Calculations on orthorhombic Bi₂CdMgNaK [Pmm2, no. 25] with HSE06 yield a theoretical band gap of 0.18 eV.

Calculations on In3GaTeSe2S [P2/m] (+0.75% shear strain between [100] and [010]) with M06-SX yield a theoretical band gap of 1.33 eV.